Calculations on Rb3KAu2Sb2 [Pm] with r2SCAN+rVV10 yield a formation energy of -0.57 eV per atom.

Calculations on Na4OI2 [I4/mmm] with r2SCAN yield a mean Bader basin volume (Na) of 9.7 Å³, a mean Bader basin volume (O) of 22.3 Å³ and a mean Bader basin volume (I) of 55.2 Å³.